formula	system	theory	remark	result
Al$_{2}$O$_{3}$ (amorphous, 7.2 surface OH per nm²)	C atom (in CO2; bonded to 2 O, and to O of the surface) of reacted CO2 (turned into CHO3 (with OH from the slab, on Al)), 0.90 nm⁻² coverage	r2SCAN+rVV10	one small patch, and a learned potential made the glass; the surface is metastable, as it has a lower form; other products may be lower	min. C-O bond distance 1.24 Å; maximum bond distance r$_{max}$(C–O) 1.28 Å; r(C_ads–O_surf) 1.34 Å; vertical offset Δz from the highest non-H atom of the pre-adsorption surface 0.4 Å
gaseous propionic acid (EtCOOH)	C atom (bonded to 2 O and C), free molecule	r2SCAN+rVV10	-	min. C-O bond distance 1.20 Å; maximum bond distance r$_{max}$(C–O) 1.36 Å; d_C-C 1.50 Å
dried amorphous SiO$_{2}$ substrate with exposed, strained silicon sites and 1.4 × 10¹⁴ free OH groups per cm²	C atom (bonded to 2 O and C) of intact adsorbed EtCOOH, 0.69 nm⁻² coverage	r2SCAN+rVV10	one small patch, and a learned potential made the glass; the surface is metastable, as it has a lower form; at best metastable, as a reacted form is lower	min. C-O bond distance 1.27 Å; maximum bond distance r$_{max}$(C–O) 1.28 Å; d_C-C 1.48 Å; vertical offset Δz from the highest non-H atom of the pre-adsorption surface 0.7 Å
clean (111) facet of bixbyite-structured In$_{2}$O$_{3}$	C atom (in C2H3O2; bonded to 2 O and C) of reacted acetic acid (split into C2H3O2 (on In) and H (on O)), 0.56 nm⁻² coverage	r2SCAN+rVV10	other products may be lower	min. C-O bond distance 1.26 Å; maximum bond distance r$_{max}$(C–O) 1.28 Å; d_C-C 1.50 Å; vertical offset Δz from the highest non-H atom of the pre-adsorption surface 1.3 Å
hydroxylated MgO(111) substrate with 13.1 × 10¹⁴ bridging OH groups/cm²	C atom (in C2F3O2; bonded to 2 O and C) of the adsorbed product of the step OH* + CF3COOH → O2CCF3* + H2O, 1.09 nm⁻² coverage	r2SCAN+rVV10	the product may have lower forms	min. C-O bond distance 1.22 Å; maximum bond distance r$_{max}$(C–O) 1.28 Å; d_C-C 1.57 Å; vertical offset Δz from the highest non-H atom of the pre-adsorption surface 1.6 Å
a-Si$_{3}$N$_{4}$ surface at coverages of 4.3 nm⁻² for NH$_{2}$ and 4.3 nm⁻² for NH	C atom (in C2F3O2; bonded to 2 O and C) of reacted CF3COOH (split into C2F3O2 (on Si) and H (on N)), 0.86 nm⁻² coverage	r2SCAN+rVV10	one small patch, and a learned potential made the glass; the surface is metastable, as it has a lower form; other products may be lower	min. C-O bond distance 1.20 Å; maximum bond distance r$_{max}$(C–O) 1.31 Å; d_C-C 1.55 Å; vertical offset Δz from the highest non-H atom of the pre-adsorption surface 1.0 Å
clean (111) facet of bixbyite-structured Y$_{2}$O$_{3}$	C atom (in C2H3O2; bonded to 2 O and C) of reacted acetic acid (split into C2H3O2 (on Y) and H (on O)), 0.52 nm⁻² coverage	r2SCAN+rVV10	other products may be lower	min. C-O bond distance 1.25 Å; maximum bond distance r$_{max}$(C–O) 1.29 Å; d_C-C 1.50 Å; vertical offset Δz from the highest non-H atom of the pre-adsorption surface 1.4 Å
HfO$_{2}$ (amorphous, 6.7 surface OH per nm²)	C atom (in CO2; bonded to 2 O, and to O of the surface) of reacted CO2 (turned into CHO3 (with OH from the slab, on Hf)), 0.84 nm⁻² coverage	r2SCAN+rVV10	one small patch, and a learned potential made the glass; other products may be lower	min. C-O bond distance 1.23 Å; maximum bond distance r$_{max}$(C–O) 1.30 Å; r(C_ads–O_surf) 1.32 Å; vertical offset Δz from the highest non-H atom of the pre-adsorption surface -0.3 Å
amorphous InGaZnO4 with 6.9 OH per nm²	C atom (bonded to 2 O, and to O of the surface) of intact adsorbed CO2, coverage 0.86 per nm²	r2SCAN+rVV10	one small patch, and a learned potential made the glass; the surface is metastable, as it has a lower form; at best metastable, as a reacted form is lower; a bond of the surface opens	min. C-O bond distance 1.22 Å; maximum bond distance r$_{max}$(C–O) 1.30 Å; r(C_ads–O_surf) 1.38 Å; vertical offset Δz from the highest non-H atom of the pre-adsorption surface 0.6 Å
Mo(110) surface with a 1/2 ML (2×1) oxygen overlayer in threefold sites	C atom (bonded to 2 O and C) of intact adsorbed EtCOOH, 0.89 nm⁻² coverage	r2SCAN+rVV10	-	min. C-O bond distance 1.26 Å; maximum bond distance r$_{max}$(C–O) 1.29 Å; d_C-C 1.48 Å; vertical offset Δz from the highest non-H atom of the pre-adsorption surface 1.9 Å